Calculated properties

1. monoclinic titanium carbide (Ti3C2) (C2/m): r2SCAN imaginary part of the interband dielectric function at 3 eV 12, imaginary part of the interband dielectric function at 5 eV 8.8
2. Fe2BeP (Fm-3m): r2SCAN imaginary part of the interband dielectric function at 3 eV 15, imaginary part of the interband dielectric function at 5 eV 3.5